First-principles data

Calculations on the reaction SbH3(g) → SbH2* + H* (dissociative adsorption) at two neighbouring top atoms (bare Si and bare Si) on otherwise H-terminated Si(111) (1.15 nm² slab cell) with rev-vdW-DF2//r2SCAN+rVV10 (remark: not checked against measurements) yield an adsorption energy before reaction (negative if bound) of -0.84 eV and a product energy referenced to the separated reactants of -2.88 eV. Calculations on the etch step (*O)3SiF + ClF3(g) → (*O)2SiF2 + *OClF2 (ClF3 breaking the Si-O back bond) on F-terminated α-cristobalite SiO2(101) (4.9 F nm⁻²) (periodic slab with a lateral area of 1.63 nm²) with rev-vdW-DF2//r2SCAN+rVV10 (remark: not checked against measurements) yield a reactant adsorption energy (negative if bound) of -0.29 eV. With ωB97M-V//r2SCAN+rVV10 with a CCSD(T) cluster correction, we obtain for the etch step (*Si)2GeF2 + HF(g) → (*Si)GeF3 + *SiH (HF breaking the Ge-Si back bond; once the site has reacted with 1 HF) on Si0.5Ge0.5(100)-(2×1) slab with every dimer atom bonded to a single H (Ge site with initial d(Ge–F) = 1.74, 1.76 Å and d(Ge–Si) = 2.39, 2.39 Å, 1.22 nm² supercell) (remark: not checked against measurements; one random arrangement of the alloy) an adsorption energy before reaction (negative if bound) of -0.41 eV and an energy of reaction, separated reactants to product of -0.27 eV.